Simulation summary

amorphous InGaZnO4 of low density (5.24 g/cm³), Ga atom (bonded to 4 O; 2.82 Å from the defect) at an O vacancy (charge 0; the missing O was bonded to 1 In, 1 Ga and 1 Zn; nearest metals Zn at 1.7 Å, In at 1.7 Å, Ga at 2.8 Å, In at 3.1 Å and Ga at 3.3 Å) | DFT (r2SCAN) (remark: such values missed their lab check; a learned potential made the glass) | ⁷¹Ga quadrupole coupling constant (C_Q): 19.9 MHz | asymmetry parameter η of the electric field gradient tensor: 0.40